DFT results

At the PBE+D3(BJ) level, a V_Li× center (next to 4 Li and 4 Sn) in Li5 Sn2 (R-3m) (cell size N_atoms = 28) shows a density of states within about 0.4 eV of the Fermi level of 0.180 states/eV per atom. At the DFT (LDA) level, a V_Ba× center in Al4 Ba1 (I4/mmm) (cell size N_atoms = 45) shows a density of states within about 0.4 eV of the Fermi level of 0.310 states/eV per atom. At the DFT (r2SCAN) level, Y5Ir3 (P4/ncc) shows a density of states within about 0.4 eV of the Fermi level of 0.629 states/eV per atom. At the DFT (PBE) level, a V_Ba× center (site 2 of 2) in Ba3 Li1 O9 Ru2 (P6_3/mmc) (cell size N_atoms = 30) (remark: not the ground state; doubtful) shows a density of states within about 0.4 eV of the Fermi level of 0.458 states/eV per atom, a spin polarisation near the Fermi level of 9.07 %, a net spin moment of the cell of 1.365 μB and a largest spin moment on one atom of 0.903 μB.